| formula | space group | system | functional | remark | electron band mass [m_0] | experiment |
|---|---|---|---|---|---|---|
| BaSr<sub>3</sub>O<sub>3</sub> | No. 44 | (001) biaxial strain, ε = +0.5% | r²SCAN | - | 0.33 | - |
| Ge<sub>2</sub>H<sub>7</sub>NS | No. 9 | - | rVV10 | - | 0.53 | - |
| Be2BO3H | R-3c | +3% biaxial strain in the (0001) plane | HSE | doubtful | 1.39 | - |
| CoRh<sub>3</sub>As<sub>4</sub>P<sub>4</sub> | No. 1 | - | LAK | - | 1.03 | - |
| C<sub>12</sub>H<sub>9</sub>NOS<sub>2</sub> | No. 14 | under 2 GPa pressure | PBEsol+D3(BJ) | - | 3.68 | - |
| Pb<sub>3</sub>Cd<sub>2</sub>S<sub>3</sub>Te<sub>2</sub> | No. 160 | - | GGA-PBEsol | - | 0.20 | - |
| RbKTiCl<sub>6</sub> | No. 82 | - | HSE | doubtful | 2.60 | - |
| InGaMgO<sub>4</sub> | No. 160 | - | LDA | - | 0.24 | - |
| 3R-GaSe | - | - | optB88-vdW | - | 0.12 | GaSe (phase not stated): electron mass = 0.5 m_e (in the basal plane, indirect-gap conduction band minimum) |
| C30H36Br2N2S4 | P-1 | - | r2SCAN+D3(BJ) | - | 1.78 | - |
| wolframite-type MgWO<sub>4</sub> | No. 13 | -1.5% strain applied along the [010] axis | SCAN | - | 2.55 | - |
| ordered In<sub>0.5</sub>Ga<sub>0.5</sub>N | No. 26 | - | LDA | - | 0.08 | - |
| tetragonal SrHfO<sub>3</sub> | - | -1.5% strain applied along the [110] axis | r²SCAN | - | 0.63 | - |
| Rb<sub>2</sub>TeBr<sub>2</sub>Cl<sub>2</sub>I<sub>2</sub> | No. 12 | -1.5% strain applied along the [010] axis | GLLB-SC | doubtful | 0.69 | - |
| C<sub>3</sub>H<sub>3</sub>BrN<sub>2</sub>O<sub>3</sub> | No. 11 | - | HSE06+D3 | - | 4.26 | - |
| Li<sub>4</sub>SiGeS<sub>6</sub> | No. 1 | - | TASK | - | 1.57 | - |